a-InGaZnO4, O atom (bonded to 2 Ga and 1 Zn at 1.78 to 1.98 Å), defect-free, quenched sample 8 | r2SCAN with semicore states (remark: such values missed their lab check; a learned potential made the glass) | quadrupole coupling C_Q of ¹⁷O: 4.37 MHz